Computed values

| Compound | Space group | Case | Functional | Remark | Enthalpy of formation [eV/atom] | observed |
|---|---|---|---|---|---|---|
| ordered Sr₀.₂Ca₀.₈Ag | P4/mmm, no. 123 | - | HSE06 | - | -0.25 | - |
| Al1 Ga1 Mg4 Pd2 | P6̄, no. 174 | - | PET-MAD-S 1.6 (machine-learned potential) | - | -0.50 | - |
| Au1 Pt1 | R3̄m, no. 166 | - | r2SCAN | - | 0.02 | - |
| PuGe3 | P4/mmm | - | LDA | doubtful: it includes the strain energy of another functional's geometry | -0.53 | - |
| Si1 Sn1 Ta4 V6 | P3̄m1, no. 164 | - | PET-OMat-S (machine-learned potential) | - | -0.19 | - |
| Co4 Cu1 Ti1 | F4̄3m, no. 216 | - | MACE-MPA-0 (machine-learned potential) | - | -0.09 | - |
| rock-salt HgO | - | initially in the B1 phase | RPA@r²SCAN | doubtful: it includes the strain energy of another functional's geometry | -0.27 | HgO (montroydite, Pnma): formation enthalpy -21.71 kcal/mol, or -0.4707 eV/atom (red form) |
| Co4Fe3Ni | P-4m2 | - | HSE06 | - | -0.14 | - |
| Na2 Se1 Sn1 Te1 | P2₁/m, no. 11 | - | BLYP | doubtful: it includes the strain energy of another functional's geometry | -0.81 | - |
| Zr3Rh3Al2Ga | Amm2 | - | PBEsol | - | -0.86 | - |
| Zr2MoGe6 | C222 | - | HSE06 | - | -0.42 | - |
| Li1 S2 Sb1 | Pnma, no. 62 | - | LAK | doubtful: it includes the strain energy of another functional's geometry | -0.82 | - |
| C1 Hf1 In2 | P6₃/mmc, no. 194 | - | BEEF-vdW | - | 0.79 | - |
| BaLa2O2 | I4/mmm | - | optPBE-vdW | - | -2.38 | - |
| Sn2 Ta1 Zr3 | P3̄m1, no. 164 | - | HSE06 | doubtful: it includes the strain energy of another functional's geometry | -0.40 | - |
| Ca1 Sn1 Te2 | P4/mmm, no. 123 | - | r2SCAN | - | -1.08 | - |